Computed values

formula	system	theory	remark	C_Q(¹⁷O) [MHz]	quadrupolar asymmetry
non-crystalline In-Ga oxide of metal composition In:Ga = 1:2	O atom (bonded to 1 In and 2 Ga at 1.78 to 2.25 Å), defect-free, melt-quenched sample 4	r²SCAN	such values missed their lab check; a learned potential made the glass	4.72	0.65